| formula | symmetry | theory | ΔE_mix vs. Pnma AgSbSe and Pnma AgAsSe [meV per atom] |
|---|---|---|---|
| Ag2SbAsSe2 | Pmn2_1, no. 31 | DFT (PBEsol) | -3.789 |